Calculated properties

crystal & system & functional & remark & ²H quadrupole coupling constant C_Q [MHz] & asymmetry parameter of the nuclear quadrupole interaction \\
\hline
Ga-Zn-O in the amorphous phase (Ga:Zn at. ratio 1:5) & H atom (neighbours Zn at 1.61 Å (which has 3 O), Zn at 1.76 Å (4 O); nearest O at 2.60 and 2.71 Å) at interstitial H (charge -1; as H on metal; nearest metals Zn at 1.6 Å, Zn at 1.8 Å, Zn at 3.1 Å, Zn at 3.2 Å and Ga at 3.3 Å) & LAK on r2SCAN geometries & such values missed their lab check, which had only other elements; a learned potential made the glass; usually not the lowest form at this charge & 0.092 & 0.02 \\
a-In–Ga–Zn–O with cation ratio In:Ga:Zn = 3:1:1 & H atom (of a hydroxyl; nearest O at 0.993 and 1.82 Å; its O has In at 2.17 Å (which has 5 O), In at 2.37 Å (6 O), In at 2.55 Å (6 O)) at interstitial H (charge +1; as a hydroxyl; nearest metals In at 2.4 Å, Zn at 2.6 Å, In at 2.6 Å, In at 2.9 Å and Ga at 3.0 Å) & LAK on r2SCAN geometries & such values missed their lab check, which had only other elements; a learned potential made the glass & 0.211 & 0.13 \\
amorphous In-Ga-Zn oxide (In:Ga:Zn = 1:3:2) & H atom (of a hydroxyl; nearest O at 0.973 and 2.22 Å; its O has Ga at 1.98 Å (which has 3 O), Ga at 2.14 Å (5 O), In at 2.26 Å (5 O)) at interstitial H (charge -1; as a hydroxyl; nearest metals Ga at 2.4 Å, Ga at 2.7 Å, Ga at 2.7 Å, Zn at 2.7 Å and Zn at 2.7 Å) & r2SCAN & such values missed their lab check, which had only other elements; a learned potential made the glass; metals trap two of the electrons, and in HSE06 such forms are almost never as stable as charge +1; includes a lasting rearrangement of the glass & 0.274 & 0.03 \\
In-Ga-O in the amorphous phase (In:Ga at. ratio 2:1) & H atom (neighbours In at 1.84 Å (which has 5 O), In at 1.98 Å (5 O); nearest O at 2.40 and 2.63 Å) at interstitial H (charge -1; as H on metal; nearest metals In at 1.8 Å, In at 2.0 Å, Ga at 2.7 Å, In at 3.5 Å and In at 3.6 Å) & LAK on r2SCAN geometries & such values missed their lab check, which had only other elements; a learned potential made the glass; usually not the lowest form at this charge; includes a lasting rearrangement of the glass & 0.043 & 0.55 \\